DFT results

Formula & Space group & Case & Functional & Remark & Result \\
\hline
SrCeN2 & R-3m & - & r²SCAN & - & magnetization M 0.0 μB per atom \\
Mg2C & Fm-3m & - & G0W0 with the Wannier-Mott model (from r2SCAN) & with the binding by the Wannier-Mott model & lowest direct excitonic transition energy from G₀W₀ and the Bethe–Salpeter equation 2.46 eV \\
Zr3IrS & Cmcm & - & r²SCAN & - & magnetization M 0.0 μB per atom \\
BaCdO2 & Pnma & - & HSE06 with spin-orbit coupling where it matters, over all directions & - & CBM effective mass 0.34 m0 \\
L12 Pd3Sn & - & neutral Pd vacancy (V_Pd) & r2SCAN with the RPA's correction & - & palladium vacancy energy E_vac with the random-phase approximation (RPA) correction 1.61 eV \\
Al2Ge2O7 & C2/c & - & r²SCAN & - & E_form -2.5 eV/atom \\
Y3Pd2In3 & P-62m & - & r²SCAN & - & density 7.32 g/cm3; energy relative to competing phases 26 meV atom⁻¹; cohesive energy 4.29 eV/atom; Fermi-level density of states 0.53 per eV per atom \\
Mn3C2 & R-3c & (10-14) surface & r²SCAN & - & surface energy σ 2.1 J m⁻² \\